r²SCAN run on CaMg2Sn3 in Cmmm finished: mean Bader charge on calcium atoms = 1.28 e, mean Bader charge on magnesium atoms = 1.41 e, mean Bader charge on tin atoms = -1.37 e
r2SCAN shifted to the HSE06 gap run on TbTmSi2O7 in C2 finished: long-wavelength refractive index = 1.71, ε_inf = 2.93, refractive index at a wavelength of 589 nm = 1.73, long-wavelength birefringence = 0.053, double refraction for 589 nm light = 0.055, Abbe number Vd = 67
r²SCAN run on Sc6IrGa5 in Cmmm finished: 4p orbital population per Ga atom (occupied states) = 2.4, gallium 4p band centre (filled states only, Fermi level at zero) = -2.86 eV
r2SCAN+rVV10 run on C12H20N6O2 in P-1 finished: nearest-neighbour H–N distance = 1.03 angstrom, nearest-neighbour C–H distance = 1.09 angstrom, nearest-neighbour C–O distance = 1.24 angstrom, nearest-neighbour C–N distance = 1.31 angstrom
r²SCAN run on Mg2Ni6C in P4/mmm finished: worst-axis ρ0λ = 72.7 ×10⁻¹⁶ Ω m²
r²SCAN run on Sc3Zr3IrTe2 in P-62m finished: unscreened Drude plasma frequency ħω_p = 2.89 eV, minimum unscreened ħω_p over polarizations = 1.76 eV, lowest bulk plasmon energy = 16.32 eV, localized surface plasmon resonance quality factor −ε1/ε2 at 633 nm = 0.05, opaque-surface solar absorptance α_sol = 45 %, light transmittance τv of a 10 nm layer = 30 %
r²SCAN run on Sc4AuZnC2 in P-6m2 finished: nearest-neighbour Sc–C distance = 2.29 angstrom, nearest-neighbour Sc–Au distance = 2.92 angstrom, nearest-neighbour Sc–Zn distance = 3.02 angstrom
r²SCAN run on CoNi4Ga5 in P4/mmm finished: formation energy per atom = -0.3 eV/atom
r²SCAN run on Ca3PtSn5 in P-62m finished: cell volume per atom = 26 A^3/atom
r²SCAN run on Ti6BAs2 in P-62m finished: cell volume per atom = 15 A^3/atom
r²SCAN run on CuGa5S8 in C2 finished: bulk modulus K = 52 GPa
r2SCAN+rVV10 run on Cu3ZrTe4 in P-43m finished: EFG tensor eigenvalue Vzz for Cu = -0.84 ×10²¹ V/m², asymmetry parameter of the electric field gradient at Cu = 0.00, magnitude of the Cu quadrupole coupling constant = 4.46 MHz, highest-frequency Cu NQR line = 2.23 MHz, EFG tensor eigenvalue Vzz for Zr = 0.00 ×10²¹ V/m², EFG tensor eigenvalue Vzz for Te = -22.0 ×10²¹ V/m²